Simulation summary

compound & symmetry & system & theory & remark & result \\
\hline
Co$_{6}$GaAl$_{5}$ & #65 & - & optPBE-vdW & doubtful: it includes the strain energy of another functional's geometry & formation enthalpy -0.54 eV per atom \\
Zr2Ti2W3N7 & R3m & on the lattice of Zr2Ti2Cr3N7 & DFT-r2SCAN & - & density of states N(E) averaged over approximately E$_{F}$ ± 0.4 eV 0.418 states/eV per atom \\
La$_{3}$Au$_{3}$Bi$_{2}$AsH$_{3}$ & #146 & - & DFT-PBEsol & without LO-TO splitting & ω$_{max}$(Γ) 1359 cm-1 \\
orthorhombic AgCNS & #58 & -1% uniaxial strain along [001] & DFT-r2SCAN & - & electron effective mass 0.84 mₑ \\